DFT results

Within SCAN+rVV10, MgBa2As2 in Cmc21 is found to have a hole conductivity effective mass (directional harmonic mean) of 0.445 m0.
Within DFT-HSE06, PbSnZn4Ge2As8 in C2 is found to have a hole conductivity effective mass (directional harmonic mean) of 0.095 m0 and an enthalpy of mixing ΔH_mix from the I-4 end members Zn2SnGeAs4 and Zn2PbGeAs4 of 0.944 meV per atom.
Within DFT (LDA), ordered W0.25Mo0.75SeTe in Cm is found to have a hole conductivity effective mass (directional harmonic mean) of 1.202 m0.
BiIrS in Pca21 was studied in MVS, where its hole conductivity effective mass (directional harmonic mean) equals 0.434 m0.